First-principles data

BaCaRu2Si2 (#99); DFT-r2SCAN; C11: 150 GPa; C12: 46.1 GPa; C13: 21.0 GPa; C33: 18.9 GPa; C44: 20.5 GPa; C66: 76.1 GPa
Tl3SbS4 (#2); r2SCAN+rVV10; C24: -1.3 GPa; C25: 0.2 GPa; C26: 3.0 GPa; C34: 2.1 GPa; C35: 0.6 GPa; C36: -0.6 GPa
La4Ag3 (#139); DFT-r2SCAN; C11: 55.8 GPa; C12: 22.5 GPa; C13: 31.3 GPa; C33: 51.1 GPa; C44: 21.7 GPa; C66: 23.8 GPa
Dy2Si2O7 (P-1); DFT-r2SCAN; C45: -11.4 GPa; C46: -7.1 GPa; C56: -4.1 GPa
Sn4GeTe5 (#166); r2SCAN+rVV10; C11: 91.7 GPa; C12: 17.1 GPa; C13: 34.1 GPa; C33: 75.8 GPa; C44: 54.2 GPa; C14: 23.8 GPa
Ca2TiIr4Ge3 (#115); DFT-r2SCAN; C11: 203 GPa; C12: 117 GPa; C13: 112 GPa; C33: 232 GPa; C44: 50.5 GPa; C66: 82.9 GPa
AgNiCrF6 (#163); r2SCAN+U; C11: 114 GPa; C12: 65.0 GPa; C13: 44.4 GPa; C33: 54.5 GPa; C44: 16.1 GPa; C15: 5.2 GPa
NiTiO3 (P1); r2SCAN+U; C24: -11.4 GPa; C25: -9.8 GPa; C26: -7.1 GPa; C34: 0.8 GPa; C35: -6.8 GPa; C36: -8.4 GPa
RbInS2 (#15); r2SCAN+rVV10; C11: 43.3 GPa; C12: 23.0 GPa; C13: 20.7 GPa; C22: 43.2 GPa; C23: 20.6 GPa; C33: 50.3 GPa
C6H4N6O8Pb3 (#15); r2SCAN+rVV10; C11: 93.4 GPa; C12: 29.6 GPa; C13: 32.1 GPa; C22: 33.1 GPa; C23: 27.3 GPa; C33: 58.3 GPa
YMn2B6 (#71); DFT-r2SCAN; C44: 201 GPa; C55: 189 GPa; C66: 190 GPa
TbFe(CN)6·4H2O (#63); r2SCAN+rVV10; C44: 21.3 GPa; C55: 11.0 GPa; C66: 9.5 GPa